1. a-Al2O3 (7.2 OH/nm²), surface O atom (bonded to H and Al, and to Ta of the adsorbate; level with the adsorbate-free surface's top heavy atom) beside intact adsorbed Ta(NtBu)(NEt2)3, at a coverage of 0.45/nm²: HSE06 ΔSCF on r²SCAN+rVV10 geometries (remark: its lab check passed, but had no case like this; one small patch, and a learned potential made the glass; the surface is metastable, as it has a lower form; at best metastable, as a reacted form is lower) core-level O 1s binding energy (from the vacuum level of the adsorbate-free surface, calibrated to one measured line) 536.64 eV, core-level O 1s binding-energy shift (relative to the substrate's own line) 0.65 eV
2. cubic TaC (Fm-3m), free-standing (100) slab, 1.34 nm thick,, at 300 K, for charge transport in the [011] direction in a slab of 6 atomic planes: RPBE on rescaled r²SCAN geometries (remark: not checked against measurements) ballistic conductance per width (Fermi level shifted by -0.2 eV) 15.9 G₀/nm, ballistic conductance per width (Fermi level shifted by -0.1 eV) 16.4 G₀/nm, ballistic conductance per width (Fermi level shifted by +0.1 eV) 17.2 G₀/nm, ballistic conductance per width (Fermi level shifted by +0.2 eV) 18.6 G₀/nm
3. ZB GaAs, zinc–vacancy defect pair (Zn(Ga)–V(As)), N↑ − N↓ equivalent to 0 μB at q = 0 and 1 μB at q = -1, higher-lying local minimum at q = 0: HISS (remark: one charge is never the lowest (negative U); such barriers missed their lab check, and real ones can be far lower) classical capture barrier from the configuration-coordinate curves (electron capture at charge 0) 0.01 eV, Marcus capture barrier (electron capture at charge 0) 0.00 eV, Marcus capture barrier (hole capture at charge -1) 0.40 eV
4. gas-phase ligand exchange Sc(Me-amd)3 + BH3 → ScH(Me-amd)2 + BH2N(C(CH3)(NCH3))(CH3), Me-amd: N,N'-dimethylacetamidinate: r²SCAN-D4//ωB97X-D3(BJ) (remark: not checked against measurements; a lower saddle may exist) transition-state enthalpy at 298 K (relative to the separated reactants, singlet path, step 2 of 2) 6.5 kJ/mol
5. amorphous gallium-zinc oxide (1:1 Ga:Zn), H atom (neighbours Ga at 1.56 Å (which has 2 O), Ga at 1.96 Å (4 O); nearest O at 2.30 and 2.50 Å) at an O vacancy with one H 2.5 Å away (charge 0; as H on metal; the missing O was bonded to 1 Ga and 2 Zn; the metals nearest to the vacant site are Ga at 1.6 Å, Zn at 1.7 Å, Zn at 2.3 Å, Ga at 3.2 Å and Ga at 3.4 Å): HSE06 on r²SCAN geometries (remark: not checked against measurements; a learned potential made the glass; this form is never the stable one in HSE06) isotropic ¹H hyperfine coupling 150 MHz, principal ¹H hyperfine value (smallest in size) 148 MHz, principal ¹H hyperfine value (middle in size) 150 MHz, principal ¹H hyperfine value (largest in size) 153 MHz
6. the reaction AlH(CH3)2* → Al(CH3)2* + H* on Al-terminated Al3Ta(110) precovered with 5.7 I per nm², 1.4 nm² cell: rev-vdW-DF2 (remark: this method missed its lab check on clean surfaces' barriers; an adsorbed state may be short-lived) activation barrier from the adsorbed reactant 0.35 eV, reverse activation barrier from the separately adsorbed products 0.80 eV
7. reaction CH3CH(CH3)NC(CH3)NC(CH3)CH3* → CH3CH(CH3)NC(CH3)N* + CH3CCH3* on Al/Cu-terminated θ-CuAl2(101): optB88-vdW//rev-vdW-DF2 (remark: not checked against measurements) reaction energy (each species adsorbed separately) -0.12 eV
8. amorphous In-Ga-Zn oxide (In:Ga:Zn = 3:1:1), H on metal at an O vacancy holding two H (charge 0): HSE06 on r²SCAN geometries (remark: such values missed their lab check, which had only other elements; a learned potential made the glass; some sites aren't minima in HSE06; some sites include a lasting rearrangement of the glass) size of the quadrupole coupling C_Q of ²H (mean over 16 sites) 0.067 MHz, size of the quadrupole coupling C_Q of ²H (lowest of 16 sites) 0.050 MHz, size of the quadrupole coupling C_Q of ²H (highest of 16 sites) 0.088 MHz, scatter (1σ) of the size of the quadrupole coupling C_Q of ²H (over 16 sites) 0.011 MHz, size of the quadrupole coupling C_Q of ²H (mean over the 3 sites where it's bonded to 1 In and 1 Ga) 0.078 MHz, size of the quadrupole coupling C_Q of ²H (mean over the 6 sites where it's bonded to 1 In and 1 Zn) 0.064 MHz
9. short-circuited TiN(111)/Al0.67Sc0.33N(0001)/TiN(111) capacitor with a wurtzite film and Ti-terminated electrodes, 8 cation planes thick, ordered alloy with zigzag chains of the rarer cation, rock-salt TiN strained to fit the film, abrupt single-domain model, polarized from bottom to top, with one added N atom in the layer of cation plane 4 from the bottom, one per 55 Å², neutral cell, planes counted from the interface that the polarization points away from: r²SCAN+rVV10 (remark: not checked against measurements; the electrode is strained by up to 5.6%) defect-induced band shift relative to the Fermi level in cation plane 1 0.06 eV, defect-induced band shift relative to the Fermi level in cation plane 2 0.39 eV, defect-induced band shift relative to the Fermi level in cation plane 3 0.63 eV, defect-induced band shift relative to the Fermi level in cation plane 4 0.78 eV, defect-induced band shift relative to the Fermi level in cation plane 5 0.69 eV, defect-induced band shift relative to the Fermi level in cation plane 6 0.49 eV
10. tetragonal NbP (I41md), free-standing (100) slab, 0.67 nm thick,, 4 atomic planes, ordered array of 2.6 N adatoms per nm² on the upper surface, at 300 K, current flow in the [010] direction: DFT-r2SCAN (remark: not checked against measurements; magnetic here, unlike the bulk, perhaps spuriously; functionals differ widely on its moments) ballistic conductance per width (Fermi level shifted by -0.2 eV) 2.70 G₀/nm, ballistic conductance per width (Fermi level shifted by -0.1 eV) 2.90 G₀/nm, ballistic conductance per width (Fermi level shifted by +0.1 eV) 2.68 G₀/nm, ballistic conductance per width (Fermi level shifted by +0.2 eV) 2.90 G₀/nm
11. bare GaN(10-10) surface, reaction Ga(CH3)3(g) → Ga(CH3)2* + CH3* (dissociative adsorption; Ga(CH3)2 goes to the N atom and CH3 to the Ga atom) at two top atoms that face each other across a trough (bare Ga and bare N), surface supercell of 1.32 nm²: rev-vdW-DF2//r²SCAN+rVV10 (remark: r2SCAN+rVV10 missed its lab check on barriers) activation barrier (from the adsorbed state) 0.02 eV, transition-state energy (relative to the separated reactants) -1.33 eV, reverse barrier 0.39 eV
12. Al/H co-doped o-HfO2 (nonpolar Pbcn, Al on 6.25% of cation sites, H on 3.12% of anion sites), fully relaxed Hf30Al2O62H2 supercell, one special quasi-random structure: DFT-r2SCAN (remark: not checked against measurements) shortest edge of the pseudocubic cell 4.895 Å, middle edge of the pseudocubic cell 5.187 Å, longest edge of the pseudocubic cell 5.709 Å